Computed values

Within r²SCAN, CaC$_6$ (calcium carbide) [P6$_3$/mmc] is found to have a mean atomic volume of 10.3 Å³ per atom.
Ti$_2$Mn$_3$Fe intermetallic [R$\bar{3}$m] was studied in r²SCAN, where its mean atomic volume equals 13.2 Å³ per atom.
Within r²SCAN, Zr$_6$FeAu$_2$ intermetallic [P$\bar{6}$2m] is found to have a mean atomic volume of 20.2 Å³ per atom.
Rb3CeBr6 [P21/c] was studied in r2SCAN+U, where its mean atomic volume equals 41.1 Å³ per atom.
Ac$_3$PdO$_6$ (actinium palladium oxide) [P$\bar{1}$] was studied in r²SCAN, where its mean atomic volume equals 16.8 Å³ per atom.
C16H14INS [P-1] was studied in r2SCAN+rVV10, where its mean atomic volume equals 10.9 Å³ per atom.
C9H11NO5 [P21] was studied in r2SCAN+rVV10, where its mean atomic volume equals 8.4 Å³ per atom.
K$_2$P$_2$S$_7$Sc [P$\bar{1}$] was studied in r2SCAN+rVV10, where its mean atomic volume equals 24.6 Å³ per atom.
F$_2$HgO$_6$S$_2$ [P$\bar{3}$] was studied in r2SCAN+rVV10, where its mean atomic volume equals 14.5 Å³ per atom.
Within r²SCAN, AgPdTe$_2$ (silver palladium telluride) [Pmma] is found to have a mean atomic volume of 23.5 Å³ per atom.
Within r2SCAN+rVV10, As$_2$K$_3$Te$_4$ [C2/c] is found to have a mean atomic volume of 39.0 Å³ per atom.
Within r²SCAN, BiSc$_6$O$_{12}$ (bismuth scandium oxide) [R$\bar{3}$] is found to have a mean atomic volume of 11.8 Å³ per atom.